| compound | space group | case | theory | remark | result |
|---|---|---|---|---|---|
| sillenite-type bismuth silicon oxide | - | (110)-oriented surface, Bi-terminated, with 3 O beneath | DFT (r2SCAN) | - | ESS − EV (filled surface states) 0.11 eV; average surface stress (fxx + fyy)/2 (positive in tension) 0.1 N/m |
| half-Heusler TiRhSb | - | (110)-oriented surface, TiRhSb-terminated, with TiRhSb beneath | DFT (r2SCAN) | - | ESS − EV (filled surface states) 0.11 eV; E_CBM − ESS (lowest unoccupied surface state) 0.53 eV; average surface stress (fxx + fyy)/2 (positive in tension) 1.8 N/m |
| disodium peroxide | P-62m, #189 | (10-11)-oriented surface, terminated by half a layer of Na, with Na and O beneath | DFT (r2SCAN) | - | ESS − EV (filled surface states) 0.75 eV; E_CBM − ESS (lowest unoccupied surface state) 0.82 eV; average surface stress (fxx + fyy)/2 (positive in tension) 0.3 N/m |
| Ba2MgC6O6N6 | R-3, #148 | (0001)-oriented surface, Ba-terminated, with C3O3N3 beneath | DFT (r2SCAN) | - | ESS − EV (filled surface states) 0.14 eV; average surface stress (fxx + fyy)/2 (positive in tension) -0.4 N/m |
| HoFeO3 | Pnma | (121) surface, ending in O over 2 O, O and O | r2SCAN+U | 4f levels left out | ESS − EV (filled surface states) 0.54 eV; average surface stress (fxx + fyy)/2 (positive in tension) 1.4 N/m |
| Be2(BO3)F | R-3c, #167 | (10-14)-oriented surface, O-terminated, with Be beneath | DFT (r2SCAN) | - | ESS − EV (filled surface states) 0.43 eV; average surface stress (fxx + fyy)/2 (positive in tension) -0.1 N/m |
| Al3O3(PO4) | R3m, #160 | (11-20)-oriented surface, AlO-terminated, with O beneath | DFT (r2SCAN) | - | ESS − EV (filled surface states) 1.08 eV; E_CBM − ESS (lowest unoccupied surface state) 1.20 eV; average surface stress (fxx + fyy)/2 (positive in tension) 5.4 N/m |
| C8H6Br2CdN4 | Cmcm, #63 | (001)-oriented surface, Br-terminated, with CdC8N4H6 beneath | r2SCAN+rVV10 | - | ESS − EV (filled surface states) 0.35 eV; average surface stress (fxx + fyy)/2 (positive in tension) 0.1 N/m |
| NaLaNiWO6 | P21/m | (100) surface, ending in 2 O over O and LaNiW | r2SCAN+U | - | ESS − EV (filled surface states) 0.23 eV; E_CBM − ESS (lowest unoccupied surface state) 0.76 eV; average surface stress (fxx + fyy)/2 (positive in tension) 0.0 N/m |
| AgCuPO4 | Pbca, #61 | (102)-oriented surface, AgO-terminated, with half a layer of O, half a layer of O, P, Cu, PO and 2 O beneath | DFT (r2SCAN) | - | ESS − EV (filled surface states) 0.24 eV; E_CBM − ESS (lowest unoccupied surface state) 0.33 eV; average surface stress (fxx + fyy)/2 (positive in tension) 0.1 N/m |
| Ruddlesden-Popper Sr2MnO4 | - | (100)-oriented surface, Sr2MnO4-terminated, with Sr2MnO4 beneath | r2SCAN+U | - | ESS − EV (filled surface states) 0.14 eV; E_CBM − ESS (lowest unoccupied surface state) 0.73 eV; average surface stress (fxx + fyy)/2 (positive in tension) 2.1 N/m |
| MnCrSnO6 | P4_2nm, #102 | (100)-oriented surface, terminated by 2 O, with O beneath | r2SCAN+U | - | ESS − EV (filled surface states) 0.56 eV; average surface stress (fxx + fyy)/2 (positive in tension) 1.3 N/m |
| ilmenite-type LiNbO3 | R-3 | (10-14) surface, ending in O over 2 O | DFT (r2SCAN) | - | ESS − EV (filled surface states) 0.21 eV; average surface stress (fxx + fyy)/2 (positive in tension) 0.6 N/m |
| AgZnPS4 | Pna2_1, #33 | (010)-oriented surface, ZnS-terminated, with S beneath | DFT (r2SCAN) | - | ESS − EV (filled surface states) 0.30 eV; average surface stress (fxx + fyy)/2 (positive in tension) 0.3 N/m |
| perovskite LaTmO3 | - | (010)-oriented surface, terminated by half a layer of LaO, with O beneath | DFT (r2SCAN) | 4f levels left out | ESS − EV (filled surface states) 0.13 eV; E_CBM − ESS (lowest unoccupied surface state) 1.68 eV; average surface stress (fxx + fyy)/2 (positive in tension) 0.4 N/m |
| CaGa4O7 | C2/c, #15 | (110)-oriented surface, O-terminated, with Ga and O beneath | DFT (r2SCAN) | - | ESS − EV (filled surface states) 0.71 eV; average surface stress (fxx + fyy)/2 (positive in tension) -0.1 N/m |
| cubic Sr2Si | Fm-3m | (110) surface, ending in Sr2Si over Sr2Si | DFT (r2SCAN) | - | ESS − EV (filled surface states) 0.18 eV; average surface stress (fxx + fyy)/2 (positive in tension) 0.4 N/m |
| CaO2 | C2/c | (111) surface, ending in O over Ca, O and O | DFT (r2SCAN) | - | ESS − EV (filled surface states) 0.52 eV; average surface stress (fxx + fyy)/2 (positive in tension) 1.3 N/m |
| NASICON-type SrZr4(PO4)6 | - | (0001)-oriented surface, Zr-terminated, with 3 O beneath | DFT (r2SCAN) | - | ESS − EV (filled surface states) 0.36 eV; average surface stress (fxx + fyy)/2 (positive in tension) -1.5 N/m |
| Ba2SrO3 | P-3m1, #164 | (10-12)-oriented surface, Ba2SrO3-terminated, with Ba2SrO3 beneath | DFT (r2SCAN) | - | ESS − EV (filled surface states) 0.17 eV; average surface stress (fxx + fyy)/2 (positive in tension) 1.6 N/m |
| cubic YOF | F-43m | (110) surface, ending in YOF over YOF | DFT (r2SCAN) | - | ESS − EV (filled surface states) 0.54 eV; E_CBM − ESS (lowest unoccupied surface state) 1.22 eV; average surface stress (fxx + fyy)/2 (positive in tension) 1.2 N/m |
| magnesium amidoborane monoammoniate | P2_1/c, #14 | (110)-oriented surface, terminated by half a layer of H, with half a layer of H, HB, 2 H (out of H2B), half a layer of N2H4, half a layer of H, half a layer of N2H4, B (out of H2B), half a layer of H, 2 H, 2 H, MgN2, half a layer of H and MgH2 beneath | r2SCAN+rVV10 | - | ESS − EV (filled surface states) 0.72 eV; E_CBM − ESS (lowest unoccupied surface state) 0.28 eV; average surface stress (fxx + fyy)/2 (positive in tension) 0.1 N/m |
| Dy3CoGaSe7 | P6_3, #173 | (10-10)-oriented surface, terminated by half a layer of Co, with Se, Se, Se, Dy, Dy, Se, GaSe, Dy, Se, Se, Se, Se, Dy, GaSe, Se, Dy, Dy, Se, Se, Se and 2 Co beneath | DFT (r2SCAN) | 4f levels left out | ESS − EV (filled surface states) 0.23 eV; average surface stress (fxx + fyy)/2 (positive in tension) -0.3 N/m |
| Ba3P14 | P2_1/c, #14 | (010)-oriented surface, terminated by half a layer of Ba, with P beneath | DFT (r2SCAN) | - | ESS − EV (filled surface states) 0.15 eV; average surface stress (fxx + fyy)/2 (positive in tension) -0.1 N/m |